In substituting for Zn (next to 3 Se and 1 Te) in Zn3Se2Te [C222] (1 in 12) was studied in r²SCAN, where its lattice constant a equals 5.884 Å, its lattice constant b equals 17.63 Å, its lattice constant c equals 5.875 Å, its mean distance from the doped site to its 4 nearest neighbours equals 2.755 Å and its change in volume per atom equals 3.195 %.